First-principles data

| Compound | System | Theory | H–Si bond length to the surface before the recoil [Å] | Bader charge on the kicked H atom before the kick [e] |
|---|---|---|---|---|
| Si(110), with one H on each top Si atom, then modified (added H: 6.4 per nm²) | recoil ejection of H from the surface, kick along the outward normal to the H atom, which has 1 H-Si bond to the surface and is outermost, 1.25 nm² cell at 0 K | r²SCAN | 1.49 | -0.63 |